Simulation summary

r²SCAN gives a Sb substitutional on Se (Sb_{Se}) (next to 2 Mo and 1 W) in a sheet of WMoS2Se2 (substituted fraction x = 1/12) (remark: doubtful: the k-mesh, or the interpolation on it, may be too coarse) a mean dopant–neighbour distance over the 3 closest atoms of 2.768 Å. MS-PBEl gives a Co substitutional on Pd (Co_{Pd}) (site 4 of 5) in Mg3Pd12Ga (P4/mmm) (substituted fraction x = 1/24) a density of electronic states g(E) within roughly 0.4 eV on either side of the Fermi level of 0.772 states/eV per atom, a DOS spin polarization near E_F of -5.85 %, a total spin magnetic moment of the cell of 3.145 Bohr magnetons and a highest spin moment of any atom of 2.202 Bohr magnetons. PBEsol predicts that neutral antisite Mo on the Co sublattice (Mo_{Co}) (site 1 of 3) in TaMoCo4 (C2/m) (36-atom supercell, elemental reference states) (remark: doubtful: it relaxed to a cell whose proportions differ from the given one's by over 8%) has a formation energy E_f of 0.55 eV. HSE06 predicts that Sc3RhCo2Ge3(010) surface (Amm2) (slab thickness = 22.1 Å) has a density of electronic states g(E) within roughly 0.2 eV on either side of the Fermi level of 0.331 states/eV per atom. MACE-MPA-0 (machine-learned potential) predicts that the (101) surface of NaReO4 (I41/a) (9.8 Å film) has a surface energy σ of 0.18 J/m2. r²SCAN gives Rb substituting for Na (site 1 of 2) in KNa2SbCl6 (R3) (1 in 8) a calculated maximum gap around the Fermi energy of 3.874 eV and a calculated HOMO-LUMO gap of 3.874 eV. PBEsol predicts that a Zr substitutional on Nb (Zr_{Nb}) in L12 NbRu3 (11.1% Zr doping) has a density of electronic states g(E) within roughly 0.4 eV on either side of the Fermi level of 1.116 states/eV per atom. r²SCAN gives Y2Pt (Pnma) an a-axis lattice constant of 7.153 Å, a lattice parameter b of 4.789 Å, a unit-cell edge length c of 8.819 Å, a ρ of 8.199 g/cm³, a mean nearest-neighbour distance of 2.835 Å and a shortest interatomic distance d_min of 2.816 Å.